{"formula": "non-crystalline InGaZnO4 formed by cooling at 3 kelvin per picosecond", "case": "In atom (bonded to 6 O; 3.43 Å from the defect) at an O vacancy holding two H (charge 0; as two H on metals; the missing O was bonded to 3 Ga; nearest metals Ga at 1.6 Å, Ga at 2.1 Å, Ga at 2.8 Å, Ga at 2.9 Å and Zn at 3.3 Å)", "xc": "DFT (r2SCAN)", "remark": "such values missed their lab check, which had only other elements; a learned potential made the glass; includes a lasting rearrangement of the glass", "quadrupole coupling C_Q of ¹¹⁵In [MHz]": -157, "field-gradient asymmetry η": 0.67}
{"formula": "4H-carborundum", "sg": "P63mc, hexagonal", "case": "Ge-on-C substitution (Ge(C)), 4H, hex. C lattice site, uncharged", "xc": "DFT (r2SCAN)", "distance from Ge to Si (the 3 nearest Si) [Å]": 2.16, "stretching force constant between Ge and Si (the 3 nearest Si) [eV/Å²]": 17.7, "distance from Ge to Si (the 4th nearest Si) [Å]": 2.18, "stretching force constant between Ge and Si (the 4th nearest Si) [eV/Å²]": 16.4}
{"formula": "the reaction CH3CC(O)CCHCHC* + O* → CH2CC(O)CCHCHC* + OH* on Ir(111)", "xc": "RPBE//rev-vdW-DF2", "remark": "not checked against measurements", "reaction energy (each species adsorbed separately) [eV]": -0.09}
{"formula": "NbSi2", "sg": "P6222", "case": "free-standing 0.37 nm thick (10-10) film, 5 atomic layers, both faces Si-terminated and cut 0.66 Å above the next Si layer", "xc": "RPBE on rescaled r2SCAN geometries", "remark": "this method missed its lab check on elements' work functions", "work function [eV]": 4.48}
{"formula": "amorphous Ga-Zn mixed oxide with a molar Ga-to-Zn ratio of 1:2", "case": "Ga atom (bonded to 4 O; 3.49 Å from the defect) at an O vacancy holding one H (charge +1; as H on metal; the missing O was bonded to 1 Ga and 3 Zn; nearest metals Ga at 1.8 Å, Zn at 1.9 Å, Zn at 2.4 Å, Zn at 3.0 Å and Zn at 3.2 Å)", "xc": "DFT (r2SCAN)", "remark": "not checked against measurements; a learned potential made the glass; without the cell's charged background, about 0.2 eV higher per unit of positive charge; with the core hole its sign may differ", "initial-state Ga 1s binding-energy shift (relative to its element's mean in the defect-free film) [eV]": 0.38, "initial-state Ga 1s binding-energy shift (relative to the same atom without the defect) [eV]": -0.02}
{"formula": "perovskite SrTiO3 with 1 Ba for Sr in 4 formula units", "case": "(001) film clamped to the lattice of SrVO3, space group Cmm2", "xc": "DD-PBE0 on r2SCAN+rVV10 geometries", "remark": "not checked against measurements; for one orientation of the dopants", "computed band gap [eV]": 3.6}
{"formula": "Ni2Al3", "sg": "P-3m1, trigonal", "case": "Ti-on-Al substitution (Ti(Al)), crystallographic position 2d, occupied by Al in the ideal crystal", "xc": "DFT (r2SCAN)", "remark": "not checked against measurements", "formation energy relative to that of Ti's most stable site (extreme Ni-rich limit, where a native defect costs no energy) [eV]": 0.25, "formation energy relative to that of Ti's most stable site (extreme Al-rich limit, where a native defect costs no energy) [eV]": 0.91, "formation energy relative to that of Ti's most stable site (chemical potentials midway between their two extremes) [eV]": 0.58}
{"formula": "step in which adsorbed CH3NC(CH3)NCH2 and adsorbed O react to give adsorbed CH3NC(CH3)NCH and adsorbed OH on Ru(0001)", "xc": "RPBE//rev-vdW-DF2", "remark": "not checked against measurements", "reaction energy (each species adsorbed separately) [eV]": 0.56}
{"formula": "an extra Na atom in amorphous Si4O5N2", "case": "Fermi level at mid-gap", "xc": "PBEsol on r2SCAN geometries", "remark": "not checked against measurements; a learned potential made the glass", "most stable charge state [e]": 1}
{"formula": "N on O's site in amorphous In-Ga-Zn oxide (In:Ga:Zn = 3:2:1)", "case": "Fermi level at the conduction band minimum, against ½N2 and ½O2", "xc": "DFT (r2SCAN)", "remark": "a learned potential made the glass; not checked against measurements, and a related check on crystals missed", "standard deviation over sites of the formation energy (charge +1) [eV]": 0.46, "standard deviation over sites of the formation energy (charge -1) [eV]": 0.32}
{"formula": "LuRu", "sg": "Pm-3m, cubic", "xc": "DFT-PBEsol", "remark": "not checked against measurements", "electron-phonon coupling constant λ": 0.435, "transport electron-phonon coupling constant λ_tr": 0.438, "logarithmic average phonon energy ω_log [meV]": 13.5}
{"formula": "gas-phase dissociative ionization e⁻ + AlMeCl → AlCl⁺ + CH3 + 2 e⁻", "xc": "CCSD(T)//ωB97X-D3(BJ)", "remark": "not checked against measurements", "thermochemical threshold energy at 0 K [eV]": 10.66}
{"formula": "Sb-substituted 3C-SiC (F-43m, 0.926% of the Si sublattice, dopant concentration 4.5×10²⁰ cm⁻³)", "case": "regular array of uncharged dopant atoms, r2SCAN-optimized cell of the undoped host, site point group -43m", "xc": "DFT (r2SCAN)", "remark": "not checked against measurements", "mean nearest-neighbor distance of Sb [Å]": 2.064, "displacement of Sb from the lattice site [Å]": 0.00, "mean nearest-neighbor distance of the replaced atom in the undoped host [Å]": 1.887}
{"formula": "wurtzite AlN with 16.7% Ca and 16.7% Zr on the cation sublattice", "case": "(0001) film, +1% biaxial strain, one Al32Ca8Zr8N48 SQS", "xc": "DFT (LDA)", "remark": "not checked against measurements", "longitudinal sound speed along c at open circuit [km/s]": 7.87}
{"formula": "CoCl2(10-14) slab", "case": "reaction Co(Me2amd)* + Cl* → Co vacancy + CoCl(Me2amd)(g) (Me2amd = N,N'-dimethylacetamidinate) at a top Co atom (originally bonded to 5 Cl), surface unit cell of 1.49 nm²", "xc": "RPBE//r2SCAN+rVV10", "remark": "not checked against measurements; another spin state is close in energy", "desorption energy of the etch product [eV]": 0.36}
{"formula": "single Mo adatom on the Cu(110) surface", "xc": "transition-state theory on PBEsol with r2SCAN+rVV10's prefactor", "remark": "the same calculation in r2SCAN+rVV10 missed its lab check on barriers; the adatom is metastable, as it's lower once it enters or rearranges the surface; functionals disagree on its spin", "rate per path of hopping in the second easiest direction (25 °C) [s⁻¹]": 3.6e-16, "rate per path of hopping in the second easiest direction (100 °C) [s⁻¹]": 1.5e-10, "rate per path of hopping in the second easiest direction (250 °C) [s⁻¹]": 0.00039, "rate per path of hopping in the second easiest direction (400 °C) [s⁻¹]": 1.4}
{"formula": "hydroxylated MgO(111), with 13.1 bridging OH per nm²", "case": "etch step *Mg + *OH + HCl(g) → *Mg-Cl + H2O(g) (HCl turning OH into H2O), 0.91 nm² supercell", "xc": "r2SCAN+rVV10", "remark": "not checked against measurements; a barrierless path may exist; a higher saddle may lie on the way; the saddle covers only a later part of the step; the saddle covers only part of the step; the saddle may be that of another motion", "reverse barrier (from the adsorbed products) [eV]": 0.74}
{"formula": "bixbyite indium sesquioxide", "sg": "Ia-3, cubic", "case": "S-on-O substitution (S(O)), charge state 0, defect concentration 1×10²⁰ cm⁻³, T = 300 K, within the RTA", "xc": "r2SCAN + T-matrix and Boltzmann transport", "remark": "this method missed its lab check", "phonon frequency (below which 50% of the heat is carried) [THz]": 1.4, "phonon mean free path (below which 50% of the heat is carried) [nm]": 130}
{"formula": "amorphous Ga-Zn mixed oxide with a molar Ga-to-Zn ratio of 1:1", "case": "O atom (neighbours Ga at 1.87 Å (which has 3 O), Ga at 1.93 Å (5 O), Zn at 2.10 Å (4 O), Zn at 2.21 Å (5 O); 2.3 Å from the defect) at an O vacancy (charge +1; the missing O was bonded to 1 Ga and 2 Zn; nearest metals Ga at 1.8 Å, Zn at 2.1 Å, Zn at 2.2 Å, Ga at 2.9 Å and Ga at 3.3 Å)", "xc": "DFT (r2SCAN)", "remark": "a learned potential made the glass; this form is never the stable one in HSE06", "net s spin on the atom (in its PAW sphere) [electrons]": 0.009, "net p spin on the atom (in its PAW sphere) [electrons]": 0.089}
{"formula": "ionizing electron–InCl2(OH) collision producing InCl2 + OH⁺ + 2e in the gas phase", "xc": "r2SCAN-D4//ωB97X-D3(BJ)", "remark": "not checked against measurements", "thermochemical threshold energy at 0 K [eV]": 16.32}
{"formula": "antipolar orthorhombic (Pbca) HfO2 doped with 6.25 cat.% Al, charge-compensated by oxygen vacancies on 1.56% of the O sites", "case": "film constrained in plane to the (111) net of the polar phase, biaxially strained by -3%, own lowest-energy orientation, alloy modeled by one Hf30Al2O63 SQS", "xc": "DFT-PBEsol", "remark": "not checked against measurements", "shortest edge of the pseudocubic cell [Å]": 4.922, "middle edge of the pseudocubic cell [Å]": 4.975, "longest edge of the pseudocubic cell [Å]": 5.138}
{"formula": "clean (110) surface of NiAl", "case": "C atom (bonded to 3 H and N; one of 6 alike) of intact adsorbed HfCp(NMe2)3, adsorbed at an areal density of 1.08/nm²", "xc": "r2SCAN ΔSCF on r2SCAN+rVV10 geometries", "remark": "not checked against measurements; the hole is probably overscreened in this small cell", "core-level C 1s binding-energy shift (relative to C bonded to 3 H and N in gaseous HfCp(NMe2)3, after adding the adsorbate-free surface's work function) [eV]": -0.14, "final-state (screening) part of the C 1s shift (relative to C bonded to 3 H and N in gaseous HfCp(NMe2)3, after adding the adsorbate-free surface's work function) [eV]": -1.86}
{"formula": "monoclinic hafnium dioxide", "sg": "P21/c, monoclinic", "case": "Te-on-O substitution (Te(O)), O site, CN = 4 (Hf), d_avg = 2.20 Å, M = 1 μB (q = +3), 0 μB (q = +2), metastable at q = +2", "xc": "HISS", "remark": "it has rearranged away from the named sites; one charge is never the lowest (negative U); such barriers missed their lab check, and real ones can be far lower", "classical capture barrier from the configuration-coordinate curves (electron capture at charge +3) [eV]": 0.97, "Marcus capture barrier (electron capture at charge +3) [eV]": 0.98}
{"formula": "gas-phase reaction CH2NH → CHNH + H", "xc": "a collision-limit estimate on ωB97M(2)//PBE0-D3(BJ) with Lindemann falloff", "remark": "not checked against measurements", "log10 of an upper bound on the rate constant in s⁻¹ (300 °C, in 100 Pa of N2)": -23.3}